Calculated properties

With r²SCAN, we obtain for orthorhombic CsNb₂HO₅ in Imm2, #44 (no spin) a calculated VBM–CBM gap of 3.17 eV.
With HSE06, we obtain for CaCeV2O8 in I-4m2 a calculated VBM–CBM gap of 3.30 eV.